Simulation summary

According to r2SCAN meta-GGA, YCo2Cu3 (space group Pmma) has a D_calc of 7.69 g/cm^3, an atomisation energy per atom of 4.21 eV per atom and a density of states at the Fermi level of 0.599 per eV per atom. At the r2SCAN+U level, Ni2ZrO4 (space group P21/c) shows a D_calc of 5.96 g/cm^3 and an energy relative to competing phases of 53 meV atom⁻¹. At the r2SCAN+rVV10 level, Al2HfSe5 (space group P-3m1) shows a D_calc of 5.20 g/cm^3, an energy relative to competing phases of 106 meV atom⁻¹, an atomisation energy per atom of 4.56 eV per atom and a density of states at the Fermi level of 0.15 per eV per atom. At the r2SCAN meta-GGA level, Ga6AlAs7 (space group R3) shows a D_calc of 5.05 g/cm^3, an energy relative to competing phases of 1 meV atom⁻¹ and an atomisation energy per atom of 3.39 eV per atom.